First-principles data

rhombohedral Ba8As3PCl4 [R-3m] by r2SCAN+rVV10 => cell volume per atom 35.6 Å³ per atom